Calculated properties

r²SCAN gives tetragonal SrAg6Si2 [P4/mmm] an elastic stiffness constant C11 of 135 GPa, an elastic stiffness constant C12 of 41.0 GPa, an elastic stiffness constant C13 of 77.5 GPa, an elastic stiffness constant C33 of 118 GPa, an elastic stiffness constant C44 of 48.6 GPa and an elastic stiffness constant C66 of 20.9 GPa. r²SCAN gives monoclinic Ag2Ga2Sn [C2/m] an elastic stiffness constant C11 of 127 GPa, an elastic stiffness constant C12 of 55.5 GPa, an elastic stiffness constant C13 of 65.5 GPa, an elastic stiffness constant C22 of 80.9 GPa, an elastic stiffness constant C23 of 53.2 GPa and an elastic stiffness constant C33 of 70.7 GPa. r²SCAN+rVV10 gives YBi2Cu2O4Te2 [I4/mmm] an elastic stiffness constant C11 of 146 GPa, an elastic stiffness constant C12 of 77.5 GPa, an elastic stiffness constant C13 of 38.0 GPa, an elastic stiffness constant C33 of 87.3 GPa, an elastic stiffness constant C44 of 33.8 GPa and an elastic stiffness constant C66 of 63.2 GPa. r²SCAN gives orthorhombic YGe2 [Cmmm] an elastic stiffness constant C11 of 167 GPa, an elastic stiffness constant C12 of 63.9 GPa, an elastic stiffness constant C13 of 37.6 GPa, an elastic stiffness constant C22 of 83.9 GPa, an elastic stiffness constant C23 of 65.0 GPa and an elastic stiffness constant C33 of 133 GPa. r²SCAN gives monoclinic La2Pt4B [P21/m] (remark: elastically unstable) an elastic stiffness constant C11 of 150 GPa, an elastic stiffness constant C12 of 111 GPa, an elastic stiffness constant C13 of 104 GPa, an elastic stiffness constant C22 of 144 GPa, an elastic stiffness constant C23 of 92.5 GPa and an elastic stiffness constant C33 of 194 GPa. r²SCAN predicts that tetragonal La2Pd4P3 [I-4m2] has an elastic stiffness constant C11 of 209 GPa, an elastic stiffness constant C12 of 82.9 GPa, an elastic stiffness constant C13 of 86.5 GPa, an elastic stiffness constant C33 of 214 GPa, an elastic stiffness constant C44 of 43.3 GPa and an elastic stiffness constant C66 of 42.0 GPa. r²SCAN gives YAu2O4 [C2/c] an elastic stiffness constant C46 of -8.2 GPa. r²SCAN gives tetragonal TaNbMnRu [P4mm] an elastic stiffness constant C11 of 434 GPa, an elastic stiffness constant C12 of 155 GPa, an elastic stiffness constant C13 of 174 GPa, an elastic stiffness constant C33 of 401 GPa, an elastic stiffness constant C44 of 85.7 GPa and an elastic stiffness constant C66 of 89.4 GPa. r²SCAN predicts that monoclinic BiAuOS [C2/m] has an elastic stiffness constant C46 of 3.1 GPa. r²SCAN gives triclinic BaPd(IO3)4 [P1] an elastic stiffness constant C24 of 2.4 GPa, an elastic stiffness constant C25 of 1.7 GPa, an elastic stiffness constant C26 of -2.2 GPa, an elastic stiffness constant C34 of 0.9 GPa, an elastic stiffness constant C35 of 4.8 GPa and an elastic stiffness constant C36 of -2.2 GPa. r²SCAN predicts that orthorhombic Ti3Nb2B6 [Cmmm] has an elastic stiffness constant C11 of 554 GPa, an elastic stiffness constant C12 of 101 GPa, an elastic stiffness constant C13 of 140 GPa, an elastic stiffness constant C22 of 513 GPa, an elastic stiffness constant C23 of 119 GPa and an elastic stiffness constant C33 of 452 GPa. r²SCAN+rVV10 predicts that hexagonal Ba4PtCuZn2 [P-6m2] has an elastic stiffness constant C11 of 32.3 GPa, an elastic stiffness constant C12 of 19.9 GPa, an elastic stiffness constant C13 of 7.3 GPa, an elastic stiffness constant C33 of 14.1 GPa and an elastic stiffness constant C44 of 2.8 GPa. r²SCAN predicts that half-Heusler TiIrSb has an elastic stiffness constant C11 of 257 GPa, an elastic stiffness constant C12 of 129 GPa and an elastic stiffness constant C44 of 76.2 GPa. r²SCAN gives monoclinic Y2Au4Zn [C2/m] an elastic stiffness constant C44 of 16.6 GPa, an elastic stiffness constant C55 of 24.4 GPa, an elastic stiffness constant C66 of 10.4 GPa, an elastic stiffness constant C15 of 21.3 GPa, an elastic stiffness constant C25 of -8.7 GPa and an elastic stiffness constant C35 of -6.7 GPa. r²SCAN+rVV10 gives C4H6Ag2F6O7S2 [P-1] an elastic stiffness constant C11 of 25.6 GPa, an elastic stiffness constant C12 of 17.4 GPa, an elastic stiffness constant C13 of 10.9 GPa, an elastic stiffness constant C22 of 29.0 GPa, an elastic stiffness constant C23 of 10.3 GPa and an elastic stiffness constant C33 of 32.5 GPa. r²SCAN predicts that cubic PdPtZnAl [F-43m] has an elastic stiffness constant C11 of 188 GPa, an elastic stiffness constant C12 of 182 GPa and an elastic stiffness constant C44 of 88.1 GPa. r²SCAN predicts that orthorhombic CoPd2 [Immm] has an elastic stiffness constant C11 of 316 GPa, an elastic stiffness constant C12 of 126 GPa, an elastic stiffness constant C13 of 88.2 GPa, an elastic stiffness constant C22 of 232 GPa, an elastic stiffness constant C23 of 168 GPa and an elastic stiffness constant C33 of 256 GPa. r²SCAN predicts that triclinic Cu13Ge2 [P-1] has an elastic stiffness constant C11 of 235 GPa, an elastic stiffness constant C12 of 105 GPa, an elastic stiffness constant C13 of 119 GPa, an elastic stiffness constant C22 of 247 GPa, an elastic stiffness constant C23 of 98.1 GPa and an elastic stiffness constant C33 of 229 GPa. r²SCAN gives monoclinic Ca2Fe3B5 [C2] an elastic stiffness constant C44 of 119 GPa, an elastic stiffness constant C55 of 30.8 GPa, an elastic stiffness constant C66 of 42.1 GPa, an elastic stiffness constant C15 of -9.1 GPa, an elastic stiffness constant C25 of -10.7 GPa and an elastic stiffness constant C35 of -17.4 GPa. r²SCAN gives rhombohedral TiMoC2 [R-3m] an elastic stiffness constant C11 of 600 GPa, an elastic stiffness constant C12 of 156 GPa, an elastic stiffness constant C13 of 175 GPa, an elastic stiffness constant C33 of 577 GPa, an elastic stiffness constant C44 of 230 GPa and an elastic stiffness constant C14 of 35.9 GPa. r²SCAN+U predicts that monoclinic InVO2 [C2/m] has an elastic stiffness constant C11 of 196 GPa, an elastic stiffness constant C12 of 66.1 GPa, an elastic stiffness constant C13 of 87.5 GPa, an elastic stiffness constant C22 of 284 GPa, an elastic stiffness constant C23 of 69.1 GPa and an elastic stiffness constant C33 of 364 GPa. r²SCAN predicts that tetragonal Mn2CoZn [P4mm] has an elastic stiffness constant C11 of 161 GPa, an elastic stiffness constant C12 of 95.4 GPa, an elastic stiffness constant C13 of 82.7 GPa, an elastic stiffness constant C33 of 145 GPa, an elastic stiffness constant C44 of 102 GPa and an elastic stiffness constant C66 of 125 GPa. r²SCAN gives monoclinic Ba8SrPd4 [C2/m] an elastic stiffness constant C44 of 9.4 GPa, an elastic stiffness constant C55 of 4.9 GPa, an elastic stiffness constant C66 of 7.0 GPa, an elastic stiffness constant C15 of 0.8 GPa, an elastic stiffness constant C25 of 2.9 GPa and an elastic stiffness constant C35 of -0.6 GPa. r²SCAN+rVV10 predicts that orthorhombic InGa2Cl7 [Pna21] has an elastic stiffness constant C44 of 7.8 GPa, an elastic stiffness constant C55 of 8.0 GPa and an elastic stiffness constant C66 of 6.3 GPa. r²SCAN gives monoclinic NiAuSb4 [P21/c] an elastic stiffness constant C44 of 35.7 GPa, an elastic stiffness constant C55 of 36.5 GPa, an elastic stiffness constant C66 of 36.5 GPa, an elastic stiffness constant C15 of -1.6 GPa, an elastic stiffness constant C25 of 0.3 GPa and an elastic stiffness constant C35 of 4.1 GPa. r²SCAN predicts that triclinic ordered Ba0.5Sr0.5Si2O2N2 [P1] has an elastic stiffness constant C44 of 27.0 GPa, an elastic stiffness constant C55 of 34.9 GPa, an elastic stiffness constant C66 of 82.7 GPa, an elastic stiffness constant C14 of 25.1 GPa, an elastic stiffness constant C15 of 24.9 GPa and an elastic stiffness constant C16 of -10.7 GPa. r²SCAN gives tetragonal TiTaRhAu [P4mm] an elastic stiffness constant C11 of 249 GPa, an elastic stiffness constant C12 of 181 GPa, an elastic stiffness constant C13 of 161 GPa, an elastic stiffness constant C33 of 218 GPa, an elastic stiffness constant C44 of 114 GPa and an elastic stiffness constant C66 of 114 GPa. r²SCAN gives Pd7InSn2 [I4/mmm] an elastic stiffness constant C11 of 165 GPa, an elastic stiffness constant C12 of 124 GPa, an elastic stiffness constant C13 of 127 GPa, an elastic stiffness constant C33 of 165 GPa, an elastic stiffness constant C44 of 48.9 GPa and an elastic stiffness constant C66 of 57.5 GPa. r²SCAN predicts that rhombohedral Sc2Zr2Rh3 [R-3m] has an elastic stiffness constant C11 of 205 GPa, an elastic stiffness constant C12 of 97.1 GPa, an elastic stiffness constant C13 of 99.2 GPa, an elastic stiffness constant C33 of 159 GPa, an elastic stiffness constant C44 of 66.7 GPa and an elastic stiffness constant C14 of 24.8 GPa. r²SCAN+rVV10 predicts that monoclinic C12H10N2O5Pb [Cc] has an elastic stiffness constant C11 of 24.5 GPa, an elastic stiffness constant C12 of 15.9 GPa, an elastic stiffness constant C13 of 20.6 GPa, an elastic stiffness constant C22 of 24.8 GPa, an elastic stiffness constant C23 of 13.5 GPa and an elastic stiffness constant C33 of 36.2 GPa. r²SCAN+rVV10 gives monoclinic La4PtSeS2 [P2/m] an elastic stiffness constant C44 of 47.0 GPa, an elastic stiffness constant C55 of 38.8 GPa, an elastic stiffness constant C66 of 34.8 GPa, an elastic stiffness constant C15 of -7.3 GPa, an elastic stiffness constant C25 of 16.3 GPa and an elastic stiffness constant C35 of 4.0 GPa. r²SCAN predicts that Mg2Cu2Zn [C2/c] has an elastic stiffness constant C44 of 29.3 GPa, an elastic stiffness constant C55 of 51.7 GPa, an elastic stiffness constant C66 of 35.6 GPa, an elastic stiffness constant C15 of -13.3 GPa, an elastic stiffness constant C25 of -0.1 GPa and an elastic stiffness constant C35 of -11.1 GPa.